Calculated properties

1. rearranged form of fluorinated rutile TiO2(110), with terminal F and bridging F, after replacing 1.7 O per nm² by 2 F each, reaction O(surface) + F2(g) → 2 F(surface) + 1/2 O2(g), 1.15 nm² cell: r²SCAN+rVV10 (remark: not checked against measurements; a rebuilt layer, which a real surface needn't reach; sensitive to the slab's thickness) ΔE$_{r}$ averaged over coverage from 0 to this value -4.26 eV